α-WSi₂ (0 0 1) surface, film thickness 3.9 Å | AM05 | density of states within about 0.2 eV of the Fermi level: 1.083 states/eV per atom
K₂TaNbO₆ [P4/mmm], V_O[0] (next to 2 Ta), 40 atoms per supercell, pure elements as reference | DFT-r2SCAN (remark: doubtful) | formation energy: 6.29 eV